Q: What does r²SCAN give for GdZnGe [P63/mmc]?
A: The mean atomic volume is 20.6 Å³/atom.

Q: What does r²SCAN give for FeHf$_2$Si$_2$ [C2/m]?
A: The mean atomic volume is 15.7 Å³/atom.

Task: estimate the r²SCAN result for PtV$_2$C [P6$_3$/mmc].
Answer: mean atomic volume 11.7 Å³/atom

Task: estimate the r²SCAN result for Ta$_7$RuGa$_8$F$_{48}$ [P1].
Answer: mean atomic volume 15.8 Å³/atom